| compound | symmetry | case | method | remark | result |
|---|---|---|---|---|---|
| hexagonal cobalt | P6₃/mmc | step edge parallel to [0001] between (101̄0) terraces, (41̄3̄0) vicinal slab, no reconstruction, step height 1 layer, terrace width 8.6 Å, short first interlayer spacing on the terrace, lowest-energy step-edge termination (PBEsol), minimum coordination number 7 at Co, mean for Co sites of coordination number 8 within 2.92 Å | DFT-PBEsol | - | displacement u⊥ from the bulk lattice site (normal to the vicinal plane, positive outwards) -0.06 Å; mean signed deviation of bond lengths from their bulk values -1.1 %; εd − EF (occupied states only) -2.08 eV; local magnetic moment 1.79 μ_B |
| (110) tetragonal tantalum trialuminide surface | I4/mmm | D0₂₂, asymmetric 16.3 Å slab, relaxed in (1×1), interplanar gap at the cut 1.36 Å, Al and mixed Ta–Al faces, on the mixed face the Ta 0.23 Å beneath the outermost atom | DFT-r2SCAN | - | z − z_bulk (z along the outward surface normal) -0.14 Å; in-plane displacement from the bulk position 0.00 Å; Bader charge -1.80 e; shortest Ta-Al interatomic distance 2.596 Å |
| HfO2 | P21/c | (101) surface, baddeleyite structure, axes a < b < c, β = 100°, 16.8 Å slab, relaxed in the 1×1 cell, cut between atomic planes 1.10 Å apart, with O outermost on both sides, for the Hf atom 0.68 Å below the outermost atom | DFT-r2SCAN | - | z − z_bulk (z along the outward surface normal) -0.20 Å; in-plane displacement from the bulk position 0.07 Å; Bader charge 2.57 e; shortest Hf-O interatomic distance 1.956 Å |
| cubic tantalum metal | Im3̄m | kink in a step parallel to the [11̄1] direction on the (110) facet, no reconstruction, (11 7 2̄) vicinal surface with 9.0 Å wide terraces and a kink-kink distance of 7.6 Å, average for 12-fold coordinated Ta atoms (neighbors within 3.41 Å) | DFT-PBEsol | - | displacement u⊥ from the bulk lattice site (normal to the vicinal plane, positive outwards) 0.04 Å; mean signed deviation of bond lengths from their bulk values -0.2 %; εd − EF (occupied states only) -1.69 eV |
| (100) cubic strontia surface | Fm3̄m | 15.5 Å thick slab, relaxed (1×1) surface cell, cleaved between planes 2.58 Å apart, both surfaces terminated by Sr and O, O atom 0.06 Å below the topmost atom | DFT-r2SCAN | - | z − z_bulk (z along the outward surface normal) -0.09 Å; in-plane displacement from the bulk position 0.00 Å; Bader charge -1.54 e; shortest O-Sr interatomic distance 2.487 Å |
| (101) orthorhombic zirconium disilicide surface | Cmcm | C49 structure, axes c < a < b, 13.0 Å slab, relaxed in the 1×1 cell, a cut that shares one atomic plane's atoms between the two sides, with Si outermost on one side and Zr and Si on the other, on the side cut with Zr and Si outermost, for the Zr atom 0.32 Å below the outermost atom | DFT-r2SCAN | may depend on the slab's thickness | z − z_bulk (z along the outward surface normal) -0.14 Å; in-plane displacement from the bulk position 0.04 Å; Bader charge 1.39 e; shortest Zr-Si interatomic distance 2.616 Å |
| (110) orthorhombic hafnium disilicide surface | Cmcm | C49 structure, axes c < a < b, 17.7 Å slab, relaxed in the 1×1 cell, cut between atomic planes 0.70 Å apart, with Si outermost on both sides, on one of the slab's two faces, for the Hf atom 1.25 Å below the outermost atom | DFT-r2SCAN | r2SCAN probably overstates the clean faces' magnetism; may depend on the slab's thickness; the slab may have begun to change phase, so it may depend on the thickness | z − z_bulk (z along the outward surface normal) -0.07 Å; in-plane displacement from the bulk position 0.01 Å; Bader charge 1.28 e; shortest Hf-Si interatomic distance 2.65 Å; local magnetic moment 0.21 μ_B |
| nickel disilicide | - | open step edge parallel to [112̄] between (111) terraces, C1 (fluorite) structure, no reconstruction, Si-Ni-Si-terminated terraces 9.5 Å wide on vicinal (375), single-height step, third-lowest step-edge energy in PBEsol at mid-point chemical potentials, minimum coordination 4 on Ni, 1 missing Si per step period, mean of the 7-coordinated Si atoms (neighbours within 2.80 Å) | DFT-PBEsol | - | displacement u⊥ from the bulk lattice site (normal to the vicinal plane, positive outwards) -0.04 Å; mean signed deviation of bond lengths from their bulk values -0.6 % |
| (101) tetragonal zirconium trialuminide surface | I4/mmm | D023 structure, 15.6 Å slab, relaxed in the 1×1 cell, cut between atomic planes 0.49 Å apart, with Al outermost on both sides, on one of the slab's two faces, for the Al atom 0.56 Å below the outermost atom | DFT-r2SCAN | - | z − z_bulk (z along the outward surface normal) -0.04 Å; in-plane displacement from the bulk position 0.21 Å; Bader charge -0.14 e; nearest-neighbour Al-Al distance 2.8 Å |
| cubic titanium mononitride | Fm3̄m | open step along [112̄] on the Ti-terminated (111) surface, single-layer step from (153) vicinal with 4.5 Å wide terraces, unreconstructed, termination with the second-lowest edge energy (PBEsol, μ at midpoint of elemental limits), least-coordinated atom Ti, CN 2, stoichiometric, Ti with CN = 4 (r ≤ 2.53 Å) | DFT-PBEsol | - | displacement u⊥ from the bulk lattice site (normal to the vicinal plane, positive outwards) -0.10 Å; mean signed deviation of bond lengths from their bulk values -2.0 %; εd − EF (occupied states only) -2.86 eV |
| (211) cubic cobalt disilicide surface | Fm3̄m | fluorite, relaxed 1×1 slab, thickness 16.3 Å, interlayer spacing at the cut 1.08 Å, mixed Co–Si termination on both faces, Si at a depth of 0.01 Å from the outermost atom | DFT-r2SCAN | - | z − z_bulk (z along the outward surface normal) -0.23 Å; in-plane displacement from the bulk position 0.49 Å; Bader charge 0.28 e; shortest Si-Co interatomic distance 2.276 Å |
| (001) orthorhombic titanium disilicide surface | Cmcm | C49 structure, axes a < c < b, 17.8 Å slab, relaxed in the 1×1 cell, cut between atomic planes 1.78 Å apart, with Ti and Si outermost on both sides, for the Ti atom 1.87 Å below the outermost atom | DFT-r2SCAN | - | z − z_bulk (z along the outward surface normal) 0.02 Å; in-plane displacement from the bulk position 0.03 Å; Bader charge 1.25 e; shortest Ti-Si interatomic distance 2.579 Å |